Computed values

C (carbon) in Fd$\bar{3}$m, (111) cleavage through a layer of interstitial Li, Li areal density 4.56 nm⁻², i.e. 1 per 4 in-plane primitive cells, uncharged cell, interlayer spacing 1.54 Å at the cut / PBEsol on rescaled r2SCAN geometries (remark: not checked against measurements; may be of another magnetic state) / rigid ΔW$_{sep}$ per Li atom (doped minus pure crystal): -7.33 eV / σ$_{max}$ of the rigid traction–separation curve (estimated at the r²SCAN peak position): 57.4 GPa / relative change in peak traction compared with the pure crystal, estimated at the r2SCAN peak opening: -46.0 %